Simulation summary

ωB97M-V//ωB97X-D3(BJ) run on gas-phase CHCl2I fragmenting into CHCl2 and atomic iodine (remark: not checked against measurements) finished: energy required to break the bond at T = 0 K = 1.79 eV
B2GP-PLYP-D3(BJ)//ωB97X-D3(BJ) run on gas-phase RuO2I2 fragmenting into RuOI2 and atomic oxygen (remark: not checked against measurements; a ground state's spin is unsure) finished: energy required to break the bond at T = 0 K = 4.57 eV
ωB97M-V//ωB97X-D3(BJ) run on gas-phase dissociation nPrSH → CH3CH2CH2S + H, parent molecule: 1-propanethiol (remark: not checked against measurements) finished: energy required to break the bond at T = 0 K = 3.67 eV
r2SCAN-D4//ωB97X-D3(BJ) run on gas-phase dissociation ZrF4(PMe3) → ZrF4 + PMe3 (remark: not checked against measurements) finished: energy required to break the bond at T = 0 K = 0.85 eV
B2GP-PLYP-D3(BJ)//ωB97X-D3(BJ) run on gas-phase dissociation IrCp(PF3) → IrCp + PF3 (remark: not checked against measurements; a ground state's spin is unsure) finished: energy required to break the bond at T = 0 K = 3.02 eV
B2GP-PLYP-D3(BJ)//ωB97X-D3(BJ) run on gas-phase dissociation SnMe2(NH2) → SnMe2 + NH2 (remark: not checked against measurements) finished: energy required to break the bond at T = 0 K = 2.06 eV
ωB97M-V//ωB97X-D3(BJ) run on gas-phase CF3Br fragmenting into CF3 and atomic bromine (remark: not checked against measurements) finished: energy required to break the bond at T = 0 K = 2.98 eV
ωB97M-V//ωB97X-D3(BJ) run on the gas-phase dissociation SiHCl2 → SiCl2 + H (remark: not checked against measurements) finished: energy required to break the bond at T = 0 K = 1.84 eV
r2SCAN-D4//ωB97X-D3(BJ) run on reaction Nb(OH)3(g) → Nb(OH)2(g) + OH(g) (remark: not checked against measurements; a ground state's spin is unsure) finished: energy required to break the bond at T = 0 K = 4.23 eV
B2GP-PLYP-D3(BJ)//ωB97X-D3(BJ) run on the gas-phase dissociation OsMe4 → OsMe3 + CH3 (remark: not checked against measurements) finished: energy required to break the bond at T = 0 K = 3.00 eV
PBE0-D3(BJ)//ωB97X-D3(BJ) run on the gas-phase dissociation EtCHO → CH2CH2CHO + H, parent molecule: propanal (remark: not checked against measurements) finished: energy required to break the bond at T = 0 K = 4.15 eV
PBE0-D3(BJ)//ωB97X-D3(BJ) run on gas-phase dissociation SbCl2(NMe2) → SbCl2 + NMe2 (remark: not checked against measurements) finished: energy required to break the bond at T = 0 K = 2.29 eV
r2SCAN-D4//ωB97X-D3(BJ) run on gas-phase dissociation RhCp(CO)(py) → RhCp(CO) + pyridine, py: pyridine (remark: not checked against measurements; a ground state's spin is unsure) finished: energy required to break the bond at T = 0 K = 1.63 eV
PBE0-D3(BJ)//ωB97X-D3(BJ) run on gas-phase dissociation GeCl2(py) → GeCl(py) + Cl, py: pyridine (remark: not checked against measurements) finished: energy required to break the bond at T = 0 K = 3.94 eV
B2GP-PLYP-D3(BJ)//ωB97X-D3(BJ) run on reaction GeH3(NH2)(g) → GeH3(g) + NH2(g) (remark: not checked against measurements) finished: energy required to break the bond at T = 0 K = 3.54 eV
PBE0-D3(BJ)//ωB97X-D3(BJ) run on gas-phase WF5Cl fragmenting into WF4Cl and atomic fluorine (remark: not checked against measurements) finished: energy required to break the bond at T = 0 K = 4.59 eV
PBE0-D3(BJ)//ωB97X-D3(BJ) run on the gas-phase dissociation Pd(CO) → Pd + CO (remark: not checked against measurements) finished: energy required to break the bond at T = 0 K = 1.97 eV
B2GP-PLYP-D3(BJ)//ωB97X-D3(BJ) run on gas-phase dissociation TaMeCl3 → TaMeCl2 + Cl (remark: not checked against measurements; a ground state's spin is unsure) finished: energy required to break the bond at T = 0 K = 4.69 eV
r2SCAN-D4//ωB97X-D3(BJ) run on the gas-phase dissociation MoO2ClI → MoO2Cl + I (remark: not checked against measurements) finished: energy required to break the bond at T = 0 K = 3.02 eV
r2SCAN-D4//ωB97X-D3(BJ) run on gas-phase dissociation Rh(allyl)2 → Rh(allyl) + allyl (remark: not checked against measurements) finished: energy required to break the bond at T = 0 K = 2.64 eV
B2GP-PLYP-D3(BJ)//ωB97X-D3(BJ) run on the gas-phase dissociation CuCp(PMe3) → Cu(PMe3) + Cp (remark: not checked against measurements) finished: energy required to break the bond at T = 0 K = 3.90 eV
B2GP-PLYP-D3(BJ)//ωB97X-D3(BJ) run on gas-phase dissociation HfCp(OH)2 → Hf(OH)2 + Cp (remark: not checked against measurements) finished: energy required to break the bond at T = 0 K = 4.33 eV
r2SCAN-D4//ωB97X-D3(BJ) run on the gas-phase dissociation SiF2(OSiMe3) → SiF2 + OSiMe3 (remark: not checked against measurements) finished: energy required to break the bond at T = 0 K = 3.85 eV
r2SCAN-D4//ωB97X-D3(BJ) run on the gas-phase dissociation SiH2F(NsBu2) → SiH2F + NsBu2 (remark: not checked against measurements) finished: energy required to break the bond at T = 0 K = 3.79 eV